r2SCAN+rVV10 run on Na₂Y₂Hg₃ (R-3m) finished: formation energy per atom = -0.32 eV atom⁻¹